Calculations on Sr3CaZn2 (P4/mmm) with PET-OMat-S (machine-learned potential) yield a formation energy from the elements of -0.13 eV/atom.
Calculations on Mn substituting for Sc (site 2 of 3) in Sc3InN4 (Pmmn) (1 in 12) with PBEsol (remark: doubtful: the moment doesn't fit the electron count, so bands are partly filled on this k-mesh) yield a net magnetic moment of the simulation cell (spin only) of 2.247 μ_B and a largest local magnetic moment (spin contribution) of 2.292 μ_B.
With PBEsol, we obtain for Bi substituting for Cd in Ag2CdGeS4 (Pmn21) (1 in 4) a ΔE$_{sub}$ of 1.72 eV.
With N12, we obtain for the (001) facet of Cd$_{4}$HgO$_{5}$ (I4/m, no. 87) (film 4.7 angstroms in thickness) a D(E) averaged from about 0.2 eV below to about 0.2 eV above E$_{F}$ of 0.204 states/eV per atom.
With r²SCAN, we obtain for a neutral Ag antisite on the Y site (AgY) in Y$_{2}$AgGe$_{2}$ (P4/mbm, no. 127) (30 atoms/cell) a D(E) averaged from about 0.4 eV below to about 0.4 eV above E$_{F}$ of 0.406 states/eV per atom.
With r²SCAN, we obtain for substitutional Sc on the Pt site (ScPt) (next to 12 Pt) in Pt$_{7}$Cu (Fm$\bar{3}$m, no. 225) (site fraction 1/28) a lattice parameter along the a axis of 7.819 Å, a mean dopant-site bond length (CN = 12) of 2.753 Å and a ΔV$_{atom}$/V$_{atom}$ of 0.528 %.
Calculations on PtPdS$_{4}$ (C2/m, no. 12) with rev-vdW-DF2 yield a cell volume per atom of 19.8 Å³ per atom.
Calculations on substitutional Y on the Ag site (YAg) in CuAl2-type AgIn$_{2}$ (dopant: Y, 12.5%) with PBEsol yield a D(E) averaged from about 0.4 eV below to about 0.4 eV above E$_{F}$ of 0.408 states/eV per atom.
Calculations on a neutral Ni antisite on the Si site (NiSi) (site 7 of 8) in Ti$_{6}$PtNiSi$_{8}$ (Pm, no. 6) (32-atom supercell, elemental reference states) with LDA (remark: doubtful: it includes the strain energy of another functional's geometry) yield an E$_{f}$ of 0.13 eV.
With PBEsol, we obtain for Sr4AgPtPd6Al8 (I-42m) a formation energy from the elements of -0.70 eV/atom.
Calculations on the (10-10) surface of VMoSi (P-62m) (11.5 Å film) with PET-OMat-S (machine-learned potential) yield a surface energy γ of 2.40 J m-2.
With PBEsol, we obtain for substitutional Cu on the Ag site (CuAg) (next to 6 Ag and 6 Pt) in Pt$_{2}$Ag$_{3}$ (R$\bar{3}$m, no. 166) (site fraction 1/21) a D(E) averaged from about 0.4 eV below to about 0.4 eV above E$_{F}$ of 0.396 states/eV per atom.
With PBEsol, we obtain for WPt$_{3}$Cu$_{2}$ (P4/mmm, no. 123) a D(E) averaged from about 0.2 eV below to about 0.2 eV above E$_{F}$ of 0.577 states/eV per atom, a shear modulus (VRH average) of 101.8 GPa, an E$_{Hill}$ of 268.3 GPa, a C$_{11}$ of 416.5 GPa, a C$_{12}$ of 139.0 GPa and a C$_{13}$ of 205.4 GPa.
Calculations on substitutional Cu on the Mg site (CuMg) in wolframite-type MgWO$_{4}$ (dopant: Cu, 12.5%) with PBEsol+U yield a net magnetic moment of the simulation cell (spin only) of 0.999 μ_B and a largest local magnetic moment (spin contribution) of 0.711 μ_B.
Calculations on a neutral vacancy on the H sublattice (VH) in K$_{2}$HF (R$\bar{3}$m, no. 166) (52 atoms/cell) with HSE06 yield a computed largest E$_{g}$ near the Fermi energy of 3.014 eV, a computed HOMO-LUMO gap of 1.406 eV, a net magnetic moment of the simulation cell (spin only) of 1 μ_B and a largest local magnetic moment (spin contribution) of 0.018 μ_B.
Calculations on Cl substituting for Se in a sheet of Mo2SSeTe2 (1 in 6) with r²SCAN (remark: doubtful) yield a vacuum work function of 4.03 eV.